First-principles data

compound  space group  case  functional  result
rhombohedral Pt₈PTe₇  R3m, no. 160  (0001) facet  the study of adsorption in HSE06+D4 (starting from r²SCAN's structures)  adsorption energy of H by HSE06+D4 -0.35 eV
monoclinic Ti₃Al₅  C2/m, no. 12  (001) facet  the study of adsorption in HSE06+D4 (starting from r²SCAN's structures)  adsorption energy of H by HSE06+D4 -0.56 eV; adsorption energy of N by HSE06+D4 -1.57 eV; adsorption energy of H less that of N by HSE06+D4 1.00 eV